At the DFT-r2SCAN level, Zn transport along the coincidence interface of Cu(111) with Ru(0001) (13:12 coincidence cell, rotation angle 16.1°, Ru strained by -2.7% and -2.7%) (remark: this method missed its lab check; an idealized interface) shows an energy barrier for migration along [$\bar{1}$01] of the pair formed by Zn on a Cu site and a Cu vacancy of 0.80 eV, an energy barrier for migration along [1$\bar{2}$1] of the pair formed by Zn on a Cu site and a Cu vacancy of 0.80 eV, a zinc interstitial or interstitialcy migration barrier in the [$\bar{1}$01] direction of 0.41 eV and a zinc interstitial or interstitialcy migration barrier in the [1$\bar{2}$1] direction of 0.41 eV.